DFT results

## gas-phase dissociation ZrEtCl3 → ZrEtCl2 + Cl
PBE0-D3(BJ)//ωB97X-D3(BJ) results
remark: not checked against measurements
dissociation energy at 0 K: 5.02 eV

## β-gallium sesquioxide in C2/m, tin at the gallium position (Sn$_\text{Ga}$), at the 4i position with 6 O nearest neighbours, average bond length 2.00 Å, under the growth conditions giving the lowest formation energy, Δμ(Sn) = 0 eV, Δμ(Ga) = -1.01 eV vs. the elemental references
r2SCAN with HSE06 band edges results
remark: not checked against measurements
E$_{f}$(q = +1, E$_{F}$ = E$_{VBM}$): -2.94 eV
defect formation energy with E$_{F}$ halfway between the VBM and CBM: -0.85 eV

## the gas-phase dissociation Ir(hfac)(CO)2⁻ → Ir(CO)2 + hfac⁻, hfac: hexafluoroacetylacetonato
ωB97M-V//ωB97X-D3(BJ) results
remark: not checked against measurements
ΔE of dissociation at 0 K: 2.57 eV

## amorphous SiO2 on amorphous InGaZnO4 (model 2), mean line of the regular Si atoms inside the amorphous SiO2 in a stack
PBEsol on HSE06 geometries results
remark: one small model of the interface; the frozen core made Si's shifts 12% too large in test molecules
standard deviation of per-atom Si 2p shifts in the initial-state approximation: 0.28 eV

## ZrO$_{2}$:(Sc,F) in the polar Pca2₁ phase, 6.25% cation-site Sc and 3.12% anion-site F, zero stress, single Zr$_{30}$Sc$_{2}$O$_{62}$F$_{2}$ SQS, homogeneous polarization switching via the tetragonal phase
r2SCAN+rVV10 results
remark: not checked against measurements
ferroelectric switching barrier: 46.5 meV per formula unit
energy offset of the reversed-polarization state from the starting state, without dopant migration: 7.2 meV per formula unit
ferroelectric polarization P$_{s}$ along c, half of the total reversal 2P_s: 50.9 μC/cm²

## aqueous-phase reaction of Si(OH)F$_{2}$-OH with HF and H$_{3}$O⁺ that breaks the Si–O bond, explicit solvation by 3 extra waters, 1 molar etchant in preassociated form, associative channel
ωB97M-V/SMD//B3LYP-D4 results
remark: this method missed its lab check
reactant complex (RC) electronic energy relative to infinitely separated reactants: -36.6 kJ/mol
electronic energy of the first transition state (Si-F bond formation) relative to the separated reactants: -21.6 kJ/mol
electronic energy of INT1 (adduct) relative to the isolated reactants: -60.2 kJ/mol
electronic energy of the second transition state (hydrogen transfer) with respect to the isolated reactants: -45.8 kJ/mol
E$_{el}$(INT2, adduct) − E$_{el}$(separated reactants): -68.5 kJ/mol
ΔE$_{el}$ of the Si–O bond-breaking transition state TS3 vs. separated reactants: -49.8 kJ/mol

## hafnium zirconate (HfZrO$_{4}$) in Cmmm, antimony at the hafnium position (Sb$_\text{Hf}$)
G0W0 from r2SCAN + r2SCAN relaxation energies results
remark: the host's gap may be too narrow; not converged with the cell's size; not checked against measurements
E(1+/1-) - E$_{VBM}$: 3.54 eV

## aqueous-phase conversion of [Y(H$_{2}$O)$_{8}$]³⁺ to [Y(C$_{2}$O$_{4}$)(H$_{2}$O)$_{7}$]⁺ by uptake of C$_{2}$O$_{4}$²⁻ and loss of H$_{2}$O, ligand, in any protonation state: oxalate
r2SCAN-D4/SMD//B3LYP-D4 with no outer waters results
remark: the same calculation in ωB97M-V/SMD missed its lab check; the method's mean absolute error on like measurements is 8.8 log units
lg K for complex formation at 25 °C: 12.9

## SiO$_{2}$(101) surface (α-cristobalite) bearing 4.9 OH/nm² as single silanols, reaction O-AlMeCl* + H2O + H2O → O-AlCl(OH)* + CH4 + H2O (co-reactant's ligand exchange; following O-H* + AlMe2Cl → O-AlMeCl* + CH4; the grafted Al is bonded to one O and one OH of the surface), in-plane supercell area 1.63 nm²
r2SCAN+rVV10 results
net charge of the reacting Al atom from Bader analysis of the transition state: 2.53 e
net charge of the reacting C atom from Bader analysis of the transition state: -0.73 e

## hydrolysis of Si(NH$_{2}$)$_{3}$–N(CH$_{3}$)SiH$_{3}$ (a cluster mimicking SiCN) at the Si–N bond promoted by H$_{3}$PO$_{4}$(aq), 3 additional explicit H₂O, etchant at 1 mol L⁻¹, associative reaction path
r2SCAN-D4/SMD//B3LYP-D4 results
remark: this method missed its lab check
reactant-complex free energy at 25 °C, referenced to the free reactants: -30.7 kJ/mol
Gibbs energy change from the separated reactants to the first intermediate (adduct) at 25 °C: -37.9 kJ/mol
ΔG(separated reactants → TS2) at 25 °C with 2 H transfers in TS2: -34.3 kJ/mol
relative free energy at 25 °C of the adduct formed as the second intermediate, with the sum of the isolated reactants set to zero: -75.6 kJ/mol
free energy of the third transition state (2 hydrogen transfers) relative to the isolated reactants at 25 °C: -47.2 kJ/mol
G(INT3, adduct) − G(separated reactants) at 25 °C: -47.0 kJ/mol

## 4H-carborundum, titanium–vacancy defect pair (Ti$_\text{Si}$–V$_\text{Si}$), 4H polytype, charge -2, spin 1, on the hexagonal site of Si and the quasi-cubic site of Si, about Cs symmetry, nucleus: Si with 4 C at 1.83 to 1.91 Å, 1.83 Å from the atom with the most spin, mean of 2 alike, the 3rd highest in isotropic coupling's size of 3 such
HSE06 results
remark: the isotropic part lacks core polarization
isotropic HFCC of ²⁹Si: 11.3 MHz
anisotropic part b of the silicon-29 hyperfine interaction (where A∥ = a + 2b): -0.47 MHz

## conversion of adsorbed Ni(tmeda)Cl$_{2}$ and adsorbed Al(C$_{2}$H$_{5}$)$_{2}$ to adsorbed Ni(tmeda)Cl and adsorbed Al(C$_{2}$H$_{5}$)$_{2}$Cl on the Al/Ni termination of NiAl(110), tmeda: tetramethylethylenediamine
optB88-vdW//rev-vdW-DF2 results
remark: this method puts whole depositions too far uphill
energy of reaction with all species adsorbed separately: -1.14 eV

## substitutional P at a top-layer Al site of the Al/Ru-terminated RuAl(110) surface
RPBE on rescaled rev-vdW-DF2 geometries results
remark: the same calculation in rev-vdW-DF2 missed its lab check on pure metals
P-on-Al defect formation energy E$_{f}$ (chemical potentials: gas-phase PH$_{3}$ − 3/2 H$_{2}$ for P, elemental solid for Al): -0.57 eV
impurity segregation energy, E(this site) − E(same site type 4.2 Å deep): -0.63 eV

## Si0.5Ge0.5(100)-(2×1), with one H on each dimer atom, reaction Si-H* + Zr(NMe2)4 → Si-Zr(NMe2)3* + HNMe2 (ligand exchange on a hydrogen-ended surface), 1.22 nm² cell
r2SCAN+rVV10 results
remark: one random arrangement of the alloy
d(Zr-Si) of the new bond, product: 2.82 Å

## bare Al(111), C atom (bonded to 3 H and C) of intact adsorbed EtSH, coverage 0.91 per nm²
r2SCAN ΔSCF on r2SCAN+rVV10 geometries results
remark: its lab check passed, but had no case like this; the hole is probably overscreened in this small cell
C 1s BE (vs. E$_{F}$, one-point calibration to experiment): 285.77 eV

## amorphous oxide with a metal composition of In:Ga:Zn = 1:3:2, metal with a share of the trapped electrons at interstitial H (charge -1; with two electrons trapped on metals)
LAK on r2SCAN geometries results
remark: such values missed their lab check; a learned potential made the glass; some sites include a lasting rearrangement of the glass; most sites are probably less stable than at charge +1
site-averaged magnitude of the ⁶⁷Zn NMR quadrupolar coupling C_Q (4 such Zn sites): 23.9 MHz
min abs(C_Q) of ⁶⁷Zn over 4 sites where the atom is Zn: 17.7 MHz
maximum absolute nuclear quadrupole coupling constant C_Q of zinc-67 among 4 sites where that atom is zinc: 35.9 MHz
1σ spread in the magnitude of C_Q(⁶⁷Zn) across 4 Zn sites: 8.4 MHz
average magnitude of C_Q(⁷¹Ga) over 15 such Ga sites: 22.3 MHz
lowest absolute value of e²qQ/h (C_Q) for ⁷¹Ga among 15 such sites occupied by gallium: 12.6 MHz